Calculated properties

5-layer stack of InSe in AbbA CaaC AbbA BccB CaaC stacking, sites lettered from the bottom, anions in capitals | HSE06 on r2SCAN+rVV10 geometries (remark: not checked against measurements) | conduction band minimum at Γ relative to the top vacuum level -4.446 eV | contribution of layer 1 from the bottom to the conduction band minimum 13 % | contribution of layer 2 from the bottom to the conduction band minimum 21 % | contribution of layer 3 from the bottom to the conduction band minimum 27 % | contribution of layer 4 from the bottom to the conduction band minimum 24 % | contribution of layer 5 from the bottom to the conduction band minimum 15 %